Simulation summary

| compound | space group | method | result |
|---|---|---|---|
| MoRu2Ag | P4/mmm | DFT (PBEsol) | C13 176.6 GPa; C33 287.2 GPa; C44 111.3 GPa; ħω_p (directional average) 6.639 eV; basal-plane Drude plasma energy ħω_p 7.377 eV; c-axis unscreened plasma energy 4.840 eV |
| ScGaAlN3 | I4mm | DFT (PBEsol) | C13 159.5 GPa; C33 377.6 GPa; C44 196.2 GPa; Poisson's ratio (Voigt–Reuss–Hill average) 0.216; v_L (polycrystal) 9.107 km/s; transverse elastic wave velocity in the polycrystal 5.484 km/s |
| TiSn3S3Se5 | P3m1 | r2SCAN+D3(BJ) | C13 11.14 GPa; C33 30.83 GPa; C44 9.08 GPa; Poisson's ratio (Voigt–Reuss–Hill average) 0.241 |
| Ta2RuNi | P4/mmm | DFT (PBEsol) | C13 216.0 GPa; C33 347.3 GPa; C44 108.5 GPa; Poisson's ratio (Voigt–Reuss–Hill average) 0.373; v_L (polycrystal) 4.802 km/s; transverse elastic wave velocity in the polycrystal 2.163 km/s |
| AgCuZnAl | P4mm | DFT (PBEsol) | C13 117.5 GPa; C33 127.0 GPa; C44 80.53 GPa; ħω_p (directional average) 7.363 eV; basal-plane Drude plasma energy ħω_p 7.722 eV; c-axis unscreened plasma energy 6.588 eV |
| AgAlSiS4 | I-4 | DFT (r2SCAN) | C13 37.87 GPa; C33 61.89 GPa; C44 32.27 GPa; Poisson's ratio (Voigt–Reuss–Hill average) 0.277; v_L (polycrystal) 4.801 km/s; transverse elastic wave velocity in the polycrystal 2.666 km/s |
| Ba4PTe2I | I4/mmm | DFT (PBEsol) | C13 10.69 GPa; C33 62.15 GPa; C44 10.47 GPa; Poisson's ratio (Voigt–Reuss–Hill average) 0.270; v_L (polycrystal) 3.257 km/s; transverse elastic wave velocity in the polycrystal 1.829 km/s |
| AgAl3As2Se2 | P-4m2 | DFT (PBEsol) | C13 54.01 GPa; C33 92.80 GPa; C44 29.07 GPa; Poisson's ratio (Voigt–Reuss–Hill average) 0.329; v_L (polycrystal) 4.791 km/s; transverse elastic wave velocity in the polycrystal 2.420 km/s |
| Ca2LaTaO6 | R-3 | DFT (PBEsol) | C13 74.48 GPa; C33 193.1 GPa; C44 58.61 GPa; Poisson's ratio (Voigt–Reuss–Hill average) 0.295; v_L (polycrystal) 6.120 km/s; transverse elastic wave velocity in the polycrystal 3.300 km/s |
| RbAcS2 | P63/mmc | hybrid DFT (HSE06) | C13 18.09 GPa; C33 53.92 GPa; C44 15.02 GPa; Poisson's ratio (Voigt–Reuss–Hill average) 0.266; v_L (polycrystal) 3.598 km/s; transverse elastic wave velocity in the polycrystal 2.032 km/s |
| TaVWRu | P4mm | hybrid DFT (HSE06) | C13 160.8 GPa; C33 496.0 GPa; C44 94.50 GPa; Poisson's ratio (Voigt–Reuss–Hill average) 0.307; v_L (polycrystal) 5.513 km/s; transverse elastic wave velocity in the polycrystal 2.909 km/s |
| IrPt | R-3m | DFT (PBEsol) | C13 219.8 GPa; C33 593.8 GPa; C44 157.5 GPa; Poisson's ratio (Voigt–Reuss–Hill average) 0.312; v_L (polycrystal) 4.915 km/s; transverse elastic wave velocity in the polycrystal 2.570 km/s |
| ScZrN2 | R-3m | DFT (PBEsol) | C13 133.1 GPa; C33 446.8 GPa; C44 182.9 GPa; ħω_p (directional average) 6.560 eV; basal-plane Drude plasma energy ħω_p 6.628 eV; c-axis unscreened plasma energy 6.424 eV |
| Ag2AuIn | P4/mmm | DFT (PBEsol) | C13 95.77 GPa; C33 135.0 GPa; C44 34.02 GPa; Poisson's ratio (Voigt–Reuss–Hill average) 0.399 |
| Mo2Mn3Si | R-3m | DFT (PBEsol) | C13 159.4 GPa; C33 461.6 GPa; C44 133.2 GPa; max. atomic spin moment m_s 1.139 μB; Poisson's ratio (Voigt–Reuss–Hill average) 0.298; v_L (polycrystal) 7.017 km/s |
| Rb2ZnGeSe4 | I-42m | DFT (PBEsol) | C13 8.64 GPa; C33 78.48 GPa; C44 10.11 GPa; Poisson's ratio (Voigt–Reuss–Hill average) 0.268; v_L (polycrystal) 2.955 km/s; transverse elastic wave velocity in the polycrystal 1.664 km/s |
| TiCu2Ga | P4/mmm | DFT (PBEsol) | C13 126.2 GPa; C33 166.2 GPa; C44 78.15 GPa; ħω_p (directional average) 4.995 eV; basal-plane Drude plasma energy ħω_p 4.272 eV; c-axis unscreened plasma energy 6.192 eV |
| Ni8Li3Cu | P-3m1 | DFT (PBEsol) | C13 57.96 GPa; C33 259.2 GPa; C44 43.32 GPa; Γ-point frequency of the computational cell's topmost phonon branch 573.3 cm^-1; max. atomic spin moment m_s 0.426 μB; formation energy referenced to the P-3m1 phases of Ni2Cu and Ni2Li -18.53 meV/atom |
| Sr2IrH5 | I4mm | DFT (PBEsol) | C13 24.43 GPa; C33 93.51 GPa; C44 26.47 GPa; Poisson's ratio (Voigt–Reuss–Hill average) 0.238; v_L (polycrystal) 3.849 km/s; transverse elastic wave velocity in the polycrystal 2.257 km/s |
| Mg2HgZnSe4 | R3m | DFT (PBEsol) | C13 35.80 GPa; C33 84.75 GPa; C44 13.52 GPa; Poisson's ratio (Voigt–Reuss–Hill average) 0.358; v_L (polycrystal) 3.796 km/s; transverse elastic wave velocity in the polycrystal 1.787 km/s |
| Cs2K2ZnP2 | R-3m | SOGGA | C13 5.13 GPa; C33 40.21 GPa; C44 5.68 GPa; Poisson's ratio (Voigt–Reuss–Hill average) 0.278; v_L (polycrystal) 2.933 km/s; transverse elastic wave velocity in the polycrystal 1.625 km/s |
| Ti2GaC | R3m | hybrid DFT (HSE06) | C13 60.74 GPa; C33 307.0 GPa; C44 105.9 GPa; Poisson's ratio (Voigt–Reuss–Hill average) 0.186; v_L (polycrystal) 7.621 km/s; transverse elastic wave velocity in the polycrystal 4.732 km/s |
| LaLuSbTe | R3m | DFT (PBEsol) | C13 51.79 GPa; C33 86.79 GPa; C44 54.85 GPa; ħω_p (directional average) 4.162 eV; basal-plane Drude plasma energy ħω_p 4.046 eV; c-axis unscreened plasma energy 4.383 eV |
| Mg5S2Se2Te | R3m | DFT (PBEsol) | C13 33.15 GPa; C33 75.84 GPa; C44 12.05 GPa; Poisson's ratio (Voigt–Reuss–Hill average) 0.359; v_L (polycrystal) 4.723 km/s; transverse elastic wave velocity in the polycrystal 2.213 km/s |
| MgHfZn | I4mm | hybrid DFT (HSE06) | C13 52.60 GPa; C33 100.7 GPa; C44 67.12 GPa; Poisson's ratio (Voigt–Reuss–Hill average) 0.245; v_L (polycrystal) 4.127 km/s; transverse elastic wave velocity in the polycrystal 2.399 km/s |
| CoPt2Pd2 | I4mm | DFT (PBEsol) | C13 190.0 GPa; C33 313.0 GPa; C44 106.7 GPa; max. atomic spin moment m_s 2.030 μB; Poisson's ratio (Voigt–Reuss–Hill average) 0.331; v_L (polycrystal) 4.792 km/s |
| MoPt2Ni | P4/mmm | hybrid DFT (HSE06) | C13 133.8 GPa; C33 209.2 GPa; C44 132.8 GPa; max. atomic spin moment m_s 1.774 μB; Poisson's ratio (Voigt–Reuss–Hill average) 0.265; v_L (polycrystal) 4.560 km/s |
| CuGaSiSe4 | I-4 | DFT (PBEsol) | C13 37.49 GPa; C33 67.07 GPa; C44 38.67 GPa; Poisson's ratio (Voigt–Reuss–Hill average) 0.254; v_L (polycrystal) 3.962 km/s; transverse elastic wave velocity in the polycrystal 2.275 km/s |
| BeHgS2 | I-42d | DFT (PBEsol) | C13 61.20 GPa; C33 96.16 GPa; C44 43.24 GPa; Poisson's ratio (Voigt–Reuss–Hill average) 0.307; v_L (polycrystal) 4.503 km/s; transverse elastic wave velocity in the polycrystal 2.376 km/s |
| NbVN2 | P3m1 | hybrid DFT (HSE06) | C13 214.5 GPa; C33 538.4 GPa; C44 42.87 GPa; Poisson's ratio (Voigt–Reuss–Hill average) 0.394; v_L (polycrystal) 7.409 km/s; transverse elastic wave velocity in the polycrystal 3.096 km/s |
| Ca4MgTe5 | R-3m | DFT (PBEsol) | C13 28.84 GPa; C33 69.97 GPa; C44 31.44 GPa; Poisson's ratio (Voigt–Reuss–Hill average) 0.249; v_L (polycrystal) 4.091 km/s; transverse elastic wave velocity in the polycrystal 2.365 km/s |
| MgCd2ZnS4 | P3m1 | DFT (PBEsol) | C13 45.00 GPa; C33 107.0 GPa; C44 16.74 GPa; Poisson's ratio (Voigt–Reuss–Hill average) 0.358; v_L (polycrystal) 4.696 km/s; transverse elastic wave velocity in the polycrystal 2.207 km/s |